Q: What does r2SCAN+rVV10//rev-vdW-DF2 give for the reaction CH3CH2C(O)CHCHCHC* → CH3CH2C(O)CHCCHC* + H* on Ru(0001) (remark: the same calculation in rev-vdW-DF2 missed its lab check)?
A: The reaction barrier measured from the adsorbed reactant is 0.39 eV.

Task: estimate the RPBE//rev-vdW-DF2 result for the surface reaction *HBr → *Br + *H on the Mo(110) surface already carrying 6.2 bromine atoms per nm² (surface cell area 1.12 nm²) (remark: the saddle is mainly another motion than the bond's breaking; the reactant is unbound in this method, so this means little).
Answer: reaction barrier measured from the adsorbed reactant 0.05 eV